Ge<sub>2</sub>PBr [Pmn2<sub>1</sub>], two-dimensional (2D) nanosheet, 1L | PBE (remark: doubtful: it includes the strain energy of another functional's geometry) | formation energy from the elements: -0.24 eV per atom
MgSiTe3 [R3m] | rVV10 | formation energy from the elements: -0.15 eV per atom
Ga<sub>2</sub>Al<sub>2</sub>SiO<sub>8</sub> [Cm] | LDA (remark: doubtful: it includes the strain energy of another functional's geometry) | formation energy from the elements: -2.78 eV per atom
Sn<sub>2</sub>GeTe<sub>3</sub>Se<sub>3</sub>, two-dimensional (2D) nanosheet | r2SCAN (remark: doubtful: it includes the strain energy of another functional's geometry) | formation energy from the elements: -0.13 eV per atom
Sr2ZrTiO6 [Fm-3m] | r2SCAN | formation energy from the elements: -3.51 eV per atom
NbMoSe<sub>4</sub> [Cm], two-dimensional (2D) nanosheet, 1L | r2SCAN+D3(BJ)-ATM | formation energy from the elements: -0.78 eV per atom
YMn6SnGe5 [P-6m2] | PBEsol (remark: doubtful: it includes the strain energy of another functional's geometry) | formation energy from the elements: -0.32 eV per atom
Al<sub>2</sub>PAs [R3m] | SevenNet-l3i5 (machine-learned potential) | formation energy from the elements: -0.57 eV per atom
Ba<sub>3</sub>Pd<sub>6</sub>P<sub>3</sub>Sb<sub>2</sub>As [Cm] | LAK (remark: doubtful: it includes the strain energy of another functional's geometry) | formation energy from the elements: -0.72 eV per atom
Co3NiGeSi3 [Pm] | PET-OMat-S (machine-learned potential) | formation energy from the elements: -0.43 eV per atom
Hf<sub>2</sub>CoAuSn<sub>2</sub> [R3m] | LDA (remark: doubtful: it includes the strain energy of another functional's geometry) | formation energy from the elements: -0.57 eV per atom
2H β-gallium(II) selenide, two-dimensional (2D) nanosheet, 1L | LDA (remark: doubtful: it includes the strain energy of another functional's geometry) | formation energy from the elements: -0.50 eV per atom
Mn2Fe3 [Fmmm] | MACE-MPA-0 (machine-learned potential) | formation energy from the elements: 0.06 eV per atom
Ta<sub>2</sub>NbGe<sub>4</sub>Si<sub>2</sub> [C222] | r2SCAN | formation energy from the elements: -0.30 eV per atom
GeSiS<sub>3</sub>O [P1] | r2SCAN | formation energy from the elements: -0.99 eV per atom
Sc<sub>3</sub>S<sub>2</sub>N [Immm] | r2SCAN (remark: doubtful: it includes the strain energy of another functional's geometry) | formation energy from the elements: -2.06 eV per atom
Ge<sub>2</sub>TeS, two-dimensional (2D) nanosheet | PBEsol (remark: doubtful: it includes the strain energy of another functional's geometry) | formation energy from the elements: -0.08 eV per atom
SnCSi<sub>4</sub> [P2/c] | PBEsol | formation energy from the elements: 0.25 eV per atom
SnSiO<sub>4</sub> [I4<sub>1</sub>md] | SevenNet-l3i5 (machine-learned potential) | formation energy from the elements: -1.99 eV per atom
InAlTe<sub>2</sub> [P-6m2] | r2SCAN+rVV10 (remark: doubtful: it includes the strain energy of another functional's geometry) | formation energy from the elements: -0.42 eV per atom
MoVTe4 [Pmma] | rev-vdW-DF2 | formation energy from the elements: -0.26 eV per atom
MoWO6 [P4mm] | PBE | formation energy from the elements: -2.04 eV per atom
Fe<sub>2</sub>O<sub>3</sub> (iron(III) oxide) [R-3c] | LDA (remark: doubtful: it includes the strain energy of another functional's geometry) | formation energy from the elements: -1.65 eV per atom [lab value: Fe2O3 (hematite, R-3c): formation enthalpy -830.5 kJ/mol (298 K)]
Sn2PtS2Se4 [Cm], sheet, 1 layer | PET-OMat-S+D3(BJ) (machine-learned potential) | formation energy from the elements: -0.33 eV per atom